Calculated properties

PET-OMAD-S (machine-learned potential) predicts that Y3Cu4Si2 [C2/m] has a mean atomic volume of 17.9 Å³/atom. TM gives Au substituting for Zn (next to 2 Ag, 2 Ti and 8 Zn) in TiAgZn6 [P4/mmm] (1 in 24) (remark: doubtful: it includes the strain energy of another functional's geometry) a substitutional energy of -0.41 eV. LDA gives the Hf_La defect in BaLa2RuO6 [R-3] (1 of 8 replaced) a calculated widest gap in the density of states around EF of 1.444 eV and a calculated HOMO-LUMO gap of 0.000 eV. GGA-PBEsol predicts that the V_Te^{0} defect (site 1 of 2) in RhPd3Te6 [R3] (30-site supercell, all Δμ = 0 relative to the elemental phases) has a formation energy of 1.53 eV. r²SCAN+SOC predicts that a neutral Zr vacancy (site 4 of 4) in Hf2Zr4TiN7 [Cm] (42-atom cell, from the pure elements) (remark: doubtful: it includes the strain energy of another functional's geometry) has a formation energy of 2.44 eV. HSE06 gives the (100) surface of Ag3PTe4 [Pmn21] (17.3 Å film) a valence band maximum below the vacuum level of 4.92 eV. r²SCAN+SOC gives the (100) surface plane of CaRh2GaGe [I4mm] (film 8.3 angstroms in thickness) (remark: doubtful: it includes the strain energy of another functional's geometry) a surface formation energy of 1.58 J/m². rVV10 predicts that a sheet of HfPtSe2Te2 [Cm] (N = 2 layers) has a cleavage energy of 0.45 J/m².